## argutite (germanium dioxide), substitutional silver impurity at the germanium site, charge 0, spin 1/2, about D2h symmetry, nucleus: Ge with 6 O at 1.86 to 1.92 Å, 2.92 Å from the atom with the most spin, mean of 2 alike
r2SCAN on HSE06 geometries results
nuclear quadrupole coupling constant C$_Q$ of ⁷³Ge: -20.6 MHz
site spin magnetisation (Voronoi-cell integration): 0.000 electrons